First-principles data

Within r²SCAN on r²SCAN+rVV10 geometries, a Cl atom (bonded to Ta of the surface; accepting an H bond from O) of reacted HCl (split into Cl (on Ta) and H (on O)) on a-Ta2O5 (4.7 OH/nm²) (0.79 nm⁻² coverage) (remark: one small patch, and a learned potential made the glass; the surface is metastable, as it has a lower form; other products may be lower) is found to have a Cl Bader charge (ground state) of -0.69 e, an atoms-in-molecules (AIM) charge on Cl with the core vacancy present and its charge counted of 0.05 e and a number of electrons gained by the adsorbate on core-hole formation from Bader analysis, which overestimates the charge transfer of 0.26. Within optB88-vdW//rev-vdW-DF2, the reaction Pt(MeCp)(CH3)3* → Pt(cyclo[C(CH2)CHCHCHCH])(CH3)3* + H* on Pt(111) (remark: this method puts whole depositions too far uphill; an adsorbate's ring lies on the surface, and has nearly left its metal) is found to have an energy of reaction with all species adsorbed separately of -1.22 eV. Within DD-r²SCAN, a La vacancy defect paired with F incorporated on the O sublattice in rhombohedral perovskite LaAlO3 (energetically preferred configuration in each charge state) (remark: rough, as the host's stress is far from linear; not checked against measurements) is found to have a defect relaxation volume for q = 0 of 0.5 Å3. (CH3)2NNH2* → N(CH3)2* + NH2* on CO-precovered Mo(110) (10.7 CO/nm²) (A = 1.12 nm²) was studied in RPBE//rev-vdW-DF2, where its transition-state energy relative to that on the clean surface, both referenced to the gas phase equals 2.90 eV. Within detailed balance with unit sticking on rev-vdW-DF2, Al(CH3CH(CH2)CH3)2(dmap) adsorbed on Al-terminated NiAl(100) (dmap: 1-dimethylamino-2-propoxide) (remark: this method missed its lab check on binding energies) is found to have a log10(k_des/s⁻¹) at 200 °C of -7.7, a log10(k_des/s⁻¹) at 300 °C of -2.9 and a log10(k_des/s⁻¹) at 400 °C of 0.4. Within optB86b-vdW on r²SCAN geometries, Re diffusion by exchange with a vacancy in Ni2Al3 (P-3m1) (substitutional on the Al site, paired with V_Al) (remark: the same calculation in r2SCAN missed its lab check) is found to have an activation energy of diffusion at a fixed vacancy concentration of 1.01 eV. The band of the rock of CH3 bonded to Si (the highest in wavenumber of 3 such; 3 modes per cell) at the reacting site after the step O-H* + SiMe3(NMe2) → O-SiMe3* + HNMe2 on hydroxylated bixbyite Y2O3(111), with 3.1 bridging OH per nm² (1.9 nm² cell) was studied in DFT (PBEsol) (remark: not checked against measurements; the product may have lower forms; rough, from few k-points), where its IR intensity per cell summed over both in-plane directions equals 270 km/mol. The band of the skeletal bend at C bonded to O and Ru (mixed with the skeletal bend at Ru bonded to seven C and O; antisymmetric Ru-C stretch of C bonded to O and Ru; the 2nd highest in wavenumber of 3 such; one mode per cell) at the reacting site before the step O-Ru(C5H5)(CO)2* + H2O → O-Ru(OH)(CO)2* + CpH (earlier: RuCpEt(CO)2 binds at O-H and loses Et as C2H6) on α-cristobalite SiO2(101) surface with 4.9 single silanol groups per nm² (simulation cell of 1.6 nm²) was studied in DFT (PBEsol) (remark: not checked against measurements), where its I_IR per cell (E ⊥ surface) equals 0.2 km/mol. SiCl3F* → SiCl2F* + Cl* on Si-terminated ZrSi2(021) (c < a < b) was studied in rev-vdW-DF2 (remark: DFT didn't follow the whole path), where its d_TS(Si-Cl), breaking bond equals 2.10 angstrom, its transition-state imaginary-mode wavenumber with immobile slab atoms, sign dropped equals 99 1/cm, its net adsorbate charge at the transition state from Bader analysis equals -0.21 e and its E_ZPE(TS) − E_ZPE(IS) equals -0.02 eV. S incorporated on the As sublattice paired with Be incorporated on the Ga sublattice in CuAu-I ordered InGaAs2 (In and Ga in alternate (001) planes (the real alloy is mostly random), charge 0, Cs symmetry, local vibrational mode: the 3rd highest of 3) was studied in DFT (r2SCAN), where its ν_harm equals 324 1/cm and its harmonic mode frequency ω (64-site supercell, Brillouin zone sampled at one point) equals 318 1/cm. Within TASK on r²SCAN geometries, F-43m AlP containing 7.6×10²⁰ cm⁻³ of Cd_Al defects (3.12% of Al sites) (periodic charge-neutral doping, pristine r2SCAN lattice constants, SOC not included) (remark: not checked against measurements; the mass is rough, as the band is strongly mixed) is found to have a folding-corrected band slope dE/dk at the Fermi surface relative to the undoped band's of 0.93. the splitting of the germanium–hydrogen bond of GeH(SiH3)2–H (a cluster mimicking SiGe) by the NH2O⁻ anion in water (reactants plus 3 explicit H2O, etchant conc. 1 M, direct non-adduct route) was studied in ωB97M-V/SMD//B3LYP-D4 (remark: this method missed its lab check; the change with temperature is unreliable; ωB97M-V's barriers for Ge and SiGe are far above those from measured etch rates), where its effective activation Gibbs energy at 80 °C (maximum rise above the lowest preceding minimum, reactants included) equals 131.6 kJ/mol and its lg(k/s⁻¹) per bond from Eyring theory at 80 °C and c(etchant) = 1 mol/L equals -6.6.